Calculated properties

Calculations on Ag_Zn in zincite (ZnO) (charge +1, spin 1, about Cs symmetry, nucleus: Zn with 4 O at 1.95 to 2.03 Å, 3.24 Å from the atom with the most spin) with DFT-HSE06 yield a C_Q(⁶⁷Zn) of 15.1 MHz, an asymmetry parameter η of 0.18, a spin-up minus spin-down electron count in the atom's Voronoi cell of 0.003 electrons, a l = 0 projected spin population in the atom's PAW sphere of -0.003 electrons, a p-projected spin magnetization within the atom's PAW sphere of -0.002 electrons and an integrated d spin density inside the atomic PAW sphere of 0.008 electrons. With DD-PBE0 on HSE06 geometries, we obtain for Zn on In's site in InGaZnO4 (space group P2/m) (Ga and Zn ordered in rows, charge +1, spin 1, on the In site with 6 O at a mean 2.19 Å, about Cs symmetry, nucleus: Zn with 4 O at 1.95 to 2.06 Å, 2.06 Å from the atom with the most spin, mean of 2 alike) a C_Q(⁶⁷Zn) of 19.4 MHz and a spin-up minus spin-down electron count in the atom's Voronoi cell of 0.028 electrons.